First-principles data

## NbGa3 deposited on ZnSe(001)
r2SCAN with HSE06 band edges results
remark: this method failed its lab check
n-type SBH: 0.76 eV
p-type SBH: 1.53 eV

## interface between a-Zr0.6Si0.4O1.45N0.36 and 4H-SiC
r2SCAN with hybrid band edges results
remark: a learned potential made the glass
valence-edge offset (barrier for holes): 1.339 eV

## film of cubic CdS(110) on PbFCl-type LaSF(001)
r2SCAN+rVV10 with HSE06 band edges results
band offset VBM(CdS) − VBM(LaSF): 0.59 eV
band offset CBM(CdS) − CBM(LaSF): 0.35 eV

## interface between a-B0.7In0.3O1.5 and GaN
r2SCAN with hybrid band edges results
remark: a learned potential made the glass
valence-edge offset (barrier for holes): 2.043 eV

## V3Sb deposited on InAlP2(110)
r2SCAN results
interfacial energy per unit area (γ_int): 1.02 J/m^2

## Cmcm NiB(010) on I-42d AgGaS2(101)
r2SCAN+rVV10 results
shortest interfacial contact distance: 2.26 angstrom
dipole-induced potential shift at the interface: -0.11 eV

## I-42m Cu2CdSiTe4(103) on P21/m HfSe3(101)
r2SCAN+rVV10 results
work of separation: 0.31 J/m^2
shortest interfacial contact distance: 2.34 angstrom
dipole-induced potential shift at the interface: -0.23 eV

## F-43m CuCl(110) on I-42d ZnGeP2(110)
HSE06 results
remark: this method missed its lab check
band offset VBM(CuCl) − VBM(ZnGeP2): -0.07 eV
band offset CBM(CuCl) − CBM(ZnGeP2): 0.42 eV

## hexagonal WS2(0001) covered by cubic SiGe(110)
r2SCAN+rVV10 results
work of separation: 0.27 J/m^2
shortest interfacial contact distance: 3.27 angstrom
dipole-induced potential shift at the interface: -0.01 eV

## film of rhombohedral GeTe(11-20) on ferroelectric orthorhombic ZrO2(110)
r2SCAN+rVV10 with HSE06 band edges results
band offset VBM(GeTe) − VBM(ZrO2): 4.00 eV
band offset CBM(GeTe) − CBM(ZrO2): -0.80 eV

## cubic InP(100) covered by pyrite-type CuS2(100)
r2SCAN+rVV10 results
shortest interfacial contact distance: 2.18 angstrom
dipole-induced potential shift at the interface: -0.60 eV

## Na on AlN(10-10)
r2SCAN with HSE06 band edges results
remark: this method failed its lab check
n-type SBH: 2.31 eV
p-type SBH: 3.30 eV

## ZrSeS/PtTeS van der Waals heterostructure
HSE06 with r2SCAN's spin-orbit shift results
calculated energy gap of PtTeS: 1.230 eV
calculated energy gap of ZrSeS: 1.376 eV

## junction between YAl0.25Lu0.75O3 and LaGa0.5Sc0.5O3 on a (001) SrTiO3 substrate
a dielectric-dependent hybrid with spin–orbit coupling results
band offset VBM(YAl0.25Lu0.75O3) − VBM(LaGa0.5Sc0.5O3): 0.439 eV
calculated energy gap of YAl0.25Lu0.75O3: 6.316 eV
calculated energy gap of LaGa0.5Sc0.5O3: 6.711 eV

## film of zircon-type ZrSiO4(100) on fluorite CaF2(111)
r2SCAN+rVV10 with HSE06 band edges results
band offset VBM(ZrSiO4) − VBM(CaF2): 1.34 eV
band offset CBM(ZrSiO4) − CBM(CaF2): -1.66 eV

## LaGa2 on AlSb(001)
r2SCAN results
interfacial energy per unit area (γ_int): -0.18 J/m^2